First-principles data

ωB97X-D3(BJ) run on gaseous AlBr3(PMe3)⁺, doublet, cation of: tribromo(trimethylphosphine)aluminium finished: ZPVE = 3.213 eV
ωB97X-D3(BJ) run on gaseous MoF5(NCO)⁻, doublet, anion of: pentafluoro(isocyanato)molybdenum (remark: a structure keeps a stray imaginary mode) finished: ZPVE = 0.631 eV
ωB97X-D3(BJ) run on gaseous GaEt2Cl⁻, doublet, anion of: chlorodiethylgallium finished: ZPVE = 3.527 eV
ωB97X-D3(BJ) run on gaseous W(CO)4⁺, doublet, cation of: tetracarbonyltungsten finished: ZPVE = 0.893 eV
ωB97X-D3(BJ) run on gaseous SnF3(NH2), name: amidotrifluorotin finished: ZPVE = 0.856 eV, lowest harmonic vibrational frequency = 49 1/cm, highest harmonic frequency ω_max = 3661 1/cm
ωB97X-D3(BJ) run on gaseous Ru(dmbd)(CO)2, name: dicarbonyl(2,3-dimethylbutadiene)ruthenium finished: ZPVE = 4.409 eV
ωB97X-D3(BJ) run on gaseous CF2I, name: difluoroiodomethyl radical finished: ZPVE = 0.257 eV
ωB97X-D3(BJ) run on gaseous SiCl2(OEt), name: dichloro(ethoxo)silicon finished: ZPVE = 2.047 eV
ωB97X-D3(BJ) run on gaseous AlCl3(CO)⁻, doublet, anion of: carbonyltrichloroaluminium finished: ZPVE = 0.303 eV, lowest harmonic vibrational frequency = 61 1/cm, highest harmonic frequency ω_max = 1912 1/cm
ωB97X-D3(BJ) run on gaseous Te(SiMe3)Cl, name: chloro(trimethylsilyl)tellurium finished: ZPVE = 3.093 eV
ωB97X-D3(BJ) run on gaseous FeH2, name: iron dihydride finished: ZPVE = 0.235 eV
ωB97X-D3(BJ) run on gaseous CoH(CO)3⁺, doublet, cation of: tricarbonylhydridocobalt finished: ZPVE = 0.885 eV, lowest harmonic vibrational frequency = 85 1/cm, highest harmonic frequency ω_max = 2332 1/cm
ωB97X-D3(BJ) run on gaseous InH(NMe2)⁺, singlet, cation of: (dimethylamido)hydridoindium finished: ZPVE = 2.422 eV
ωB97X-D3(BJ) run on gaseous COBr2, name: carbonyl bromide finished: ZPVE = 0.263 eV
ωB97X-D3(BJ) run on gaseous CHFCl⁻, singlet, anion of: chlorofluoromethyl radical finished: ZPVE = 0.430 eV
ωB97X-D3(BJ) run on gaseous SiMe(NC4H8), name: methyl(pyrrolidino)silicon finished: ZPVE = 4.288 eV
ωB97X-D3(BJ) run on gaseous GeN⁻, singlet, anion of: germanium mononitride finished: ZPVE = 0.065 eV, harmonic frequency ω_e = 1043 1/cm
ωB97X-D3(BJ) run on gaseous TaH3⁻, quartet, anion of: tantalum trihydride finished: ZPVE = 0.370 eV
ωB97X-D3(BJ) run on gaseous Ru(CO)3(tBu-dad), name: tricarbonyl(1,4-di-tert-butyl-1,4-diazabutadiene)ruthenium finished: ZPVE = 8.680 eV
ωB97X-D3(BJ) run on gaseous AlMe(nBu)⁺, singlet, cation of: butyl(methyl)aluminium finished: ZPVE = 4.330 eV
ωB97X-D3(BJ) run on gaseous FeH(CO)4⁺, singlet, cation of: tetracarbonylhydridoiron finished: ZPVE = 1.150 eV
ωB97X-D3(BJ) run on gaseous OsCl⁺, quintet, cation of: osmium monochloride finished: ZPVE = 0.029 eV, harmonic frequency ω_e = 473 1/cm
ωB97X-D3(BJ) run on gaseous Sn(O2CH)⁺, singlet, cation of: (formato)tin finished: ZPVE = 0.640 eV, lowest harmonic vibrational frequency = 272 1/cm, highest harmonic frequency ω_max = 3165 1/cm
ωB97X-D3(BJ) run on gaseous Zr(NMe2)4⁺, doublet, cation of: tetrakis(dimethylamido)zirconium (TDMAZ) finished: ZPVE = 8.925 eV